Computed values

LAK gives Mg4OsN4 (magnesium osmium nitride) (P-43m) (remark: doubtful) a density of states within about 0.2 eV of the Fermi energy of 0.479 states/eV per atom. DFT (PBEsol) gives TaHf2NbGe4 (Pmmm) (+2.4% biaxial strain in the (001) plane, other dimensions held) a density of states within about 0.2 eV of the Fermi energy of 0.512 states/eV per atom, a strain-induced change in total energy of 17.29 meV/atom and a mean in-plane stress σ_∥ (positive = tensile) of 6.575 GPa.